Au2InGaSe4 (I-42m)
functional: r2SCAN
calculated band gap: 0.00 eV

Sr3GeN3 (R-3, no. 148)
functional: PBEsol
lowest optical phonon at the zone centre (negative if imaginary): 87.16 cm⁻¹

ZrHf3CN3 (Pm-3m, no. 221), biaxially strained by +1.6% in the (110) plane, cell otherwise fixed
functional: LDA
density of states within about 0.2 eV of the Fermi level: 0.286 states/eV per atom

Na2PtI4Br2 (P-1)
functional: r2SCAN+D3(BJ)
remark: doubtful
mean electron mass: 1.48 electron masses

Ba3CuN2O (P4/mmm)
functional: HSE06
energy of formation: -0.87 eV per atom

Cd3Hg2Se5 (I-4m2)
functional: Stillinger-Weber (force field)
volume: 27.9 Å³ per atom

AlZnScO4 (Imma, no. 74), cell parameters taken from ScZnGaO4
functional: GW (G₀W₀@PBE)
calculated smallest direct gap: 5.035 eV

ordered Sn0.5Ge0.5S2 (Pc, no. 7)
functional: PBEsol
volume: 25.2 Å³ per atom

Ru2Nb2CN (Pm, no. 6)
functional: vdW-DF2
volume: 13.8 Å³ per atom

GaZn2Y3 (P4/mmm, no. 123)
functional: HSE06
bulk modulus: 63 GPa

MgTi2Pt2 (Immm), on the lattice of MgSc2Pt2
functional: WC
net moment: 0.20 μB per atom

Ir2Si3 (P-3m1, no. 164)
functional: PET-OMat-S (machine-learned potential)
volume: 14.8 Å³ per atom